Q: What does r²SCAN give for boundary diffusion of W in hcp Ru along the (11-23)[1-100] symmetric tilt boundary (remark: this method missed its lab check)?
A: The migration barrier of the pair of substitutional W and a vacancy on Ru sites (along [1-100]) is 1.35 eV, the migration barrier of the pair of substitutional W and a vacancy on Ru sites (along [11-2-2]) is 1.35 eV and the migration barrier of the W interstitial or interstitialcy (along [1-100]) is 1.01 eV.

Task: estimate the RPBE result for W diffusion along the coincidence interface of Ru(0001) with N-terminated wurtzite AlN(000-1) (matched at 4:3 surface cells, rotated by 30°, AlN strained by 0.5% and 0.5%) (remark: the same calculation in r2SCAN missed its lab check; an idealized interface).
Answer: migration barrier of the pair of substitutional W and a vacancy on Ru sites (along [2-1-10]) 2.04 eV and migration barrier of the pair of substitutional W and a vacancy on Ru sites (along [01-10]) 2.04 eV